According to DFT-PBEsol, CrPd2Ag (#123) (at 16 GPa) has a density of states within about 0.2 eV of the Fermi energy of 0.751 states/eV per atom, a mean carrier speed at the Fermi energy of 3.083 10⁵ m/s, a DOS spin polarization near E_F of 80.56 %, a maximum spin magnetic moment on a single atom of 3.047 Bohr magnetons and a m_L (most magnetic element) of 0.005 Bohr magnetons.
According to DFT-HSE06, CaLiGa3 (I-4m2) (-3% uniaxial strain along [100]) has a theoretical band gap of 0.00 eV.
According to TASK, MgZnS2 (#26) (-1.2% uniaxial strain along [010]) has a hole conductivity effective mass (directional harmonic mean) of 0.827 m0.
According to DFT-PBEsol, Ti4AuAl3 (P4/mmm) has a softest optical mode frequency at q = 0 (negative if unstable) of 75.06 1/cm.
According to DFT-PBEsol, Fe4Co2PdNi (#99) (at 4 GPa) has a density of states within about 0.2 eV of the Fermi energy of 0.941 states/eV per atom, a DOS spin polarization near E_F of -67.61 % and a maximum spin magnetic moment on a single atom of 2.795 Bohr magnetons.
According to DFT (LDA), PbSnS3 (Cmcm) has a bulk elastic modulus of 60 GPa.
At the DFT-PBEsol level, RuRh2In3 (#123) shows a mean atomic volume of 16.2 Å³/atom.
According to SevenNet-0 (machine-learned potential), Y4SnPTe2 (#10) has a mean atomic volume of 28.1 Å³/atom.
According to DFT-r2SCAN, SnSiGeO6 (#1) (+2.4% biaxial strain in the (010) plane) has a length of lattice vector a of 4.995 Å, a lattice parameter b of 5.125 Å, a unit cell dimension c of 5.894 Å, a density of 3.956 g cm⁻³, an average nearest-neighbor distance of 1.700 Å and a distance from silicon to the closest atom in its first coordination shell of 1.619 Å.
At the DFT-PBEsol level, H4MnAs3NS6 (#146) (+0.75% biaxial strain in the (0001) plane) shows a net spin moment of 0.33 μB/atom.
At the r²SCAN+rVV10 level, SnGe3Se3Te (Pm) (+2.25% shear strain between [010] and [100]) shows a theoretical min. direct gap of 0.793 eV.
At the DFT-PBEsol level, ZrSi7C3Ge5 (R3m) shows a formation energy from the elements of 0.24 eV atom⁻¹.
At the MACE-MPA-0 (machine-learned potential) level, Y5ScIr3Pd3 (#44) shows a softest optical mode frequency at q = 0 (negative if unstable) of 56.70 1/cm.
According to PET-OMat-S (machine-learned potential), Hf4MoSi3C8 (#156) has a formation energy from the elements of 0.02 eV atom⁻¹.
At the DFT-r2SCAN level, La2Ru4GeSb3 (#115) (on the lattice of La2Ni4GeSb3) (remark: doubtful) shows a density of states within about 0.2 eV of the Fermi energy of 0.610 states/eV per atom.
According to DFT-r2SCAN, CaIrO3 (#182) (at 6 GPa) has a density of states within about 0.2 eV of the Fermi energy of 0.517 states/eV per atom.
According to DFT-PBEsol, LiBa2CuAs2 (#187) has a mean atomic volume of 25.3 Å³/atom.
According to optPBE-vdW, NbV4Rh (#216) has a density of states within about 0.2 eV of the Fermi energy of 1.334 states/eV per atom.
At the DFT-PBEsol level, AuSbTe2 (#65) shows a density of states within about 0.2 eV of the Fermi energy of 0.472 states/eV per atom, a shear modulus (VRH average) of 23.62 GPa, an E_Hill of 64.08 GPa, an isotropic Poisson ratio (VRH) of 0.356, a speed of sound (longitudinal, polycrystalline) of 3.406 km s⁻¹ and a v_t (polycrystal) of 1.609 km s⁻¹.
According to DFT-r2SCAN, In5As3S3 (#25) (+1.2% biaxial strain in the (010) plane) has a strain energy per atom of 1.996 meV per atom and an average in-plane stress (tensile positive) of 0.964 GPa.
According to PET-OMAD-S (machine-learned potential), Sr2Mg2SiSn (#11) has a mean atomic volume of 27.2 Å³/atom.
According to DFT-r2SCAN, CaPt2GaPb (#129) (-1.6% biaxial strain in the (001) plane) has a density of states within about 0.2 eV of the Fermi energy of 0.447 states/eV per atom and an average in-plane stress (tensile positive) of -1.187 GPa.
At the DFT-PBEsol level, KAlSe2 (#122) (at 4 GPa) shows a mean atomic volume of 24.5 Å³/atom.
According to PBEsol+DMFT, 2H-VTe2 (on the lattice of TaTe2) has a largest persistent d-electron local moment in the paramagnet of 0.867 Bohr magnetons, a largest unscreened (instantaneous) d-shell local moment of 2.036 Bohr magnetons and a ratio of the quasiparticle effective mass to the band mass of 1.925.